DFT results

GAM gives rhombohedral Y2PTe(11-20) surface (R-3m, no. 166) (t_film = 4.1 Å) (remark: doubtful: it includes the strain energy of another functional's geometry) a specific surface energy of 0.81 J/m².
HSE06 gives cubic MgYNiCu(110) surface (F-43m, no. 216) (t_film = 11.4 Å) (remark: doubtful: it includes the strain energy of another functional's geometry) a specific surface energy of 1.06 J/m².
HSE12 gives the (101) surface of CuAlSe2 (P42/m) (12.5 Å film) (remark: doubtful: it includes the strain energy of another functional's geometry) a specific surface energy of 0.38 J/m².
PBEsol gives rhombohedral Sc2InS(11-20) surface (R-3m, no. 166) (t_film = 7.1 Å) a specific surface energy of 1.26 J/m².
r2SCAN+rVV10 gives orthorhombic LaCrS3(010) surface (Pnma, no. 62) (t_film = 5.7 Å) (remark: doubtful: it includes the strain energy of another functional's geometry) a specific surface energy of 1.21 J/m².
HSE06 gives hexagonal Zr6CuAs2(10-10) surface (P-62m, no. 189) (t_film = 19.2 Å) (remark: doubtful: it includes the strain energy of another functional's geometry) a specific surface energy of 1.73 J/m².
SevenNet-0 (machine-learned potential) predicts that tetragonal ZrWCoSi2(100) surface (I-4m2, no. 119) (t_film = 3.7 Å) has a specific surface energy of 2.22 J/m².
r²SCAN gives tetragonal Ag4Sn(101) surface (I4/m, no. 87) (t_film = 7.1 Å) a specific surface energy of 0.87 J/m².
PBEsol predicts that monoclinic TaPd3(001) surface (P2_1/m, no. 11) (t_film = 9.0 Å) has a specific surface energy of 2.12 J/m².
r2SCAN+SOC predicts that orthorhombic Ir5Pt(010) surface (Cmmm, no. 65) (t_film = 11.6 Å) (remark: doubtful: it includes the strain energy of another functional's geometry) has a specific surface energy of 3.25 J/m².
PET-MAD-S 1.6+D3(BJ) (machine-learned potential) predicts that rhombohedral TiSiC2(11-20) surface (R3m, no. 160) (t_film = 4.8 Å) has a specific surface energy of 2.58 J/m².
PBEsol predicts that tetragonal HfMn4P2(100) surface (P4_2/mnm, no. 136) (t_film = 10.1 Å) (remark: doubtful) has a specific surface energy of 2.85 J/m².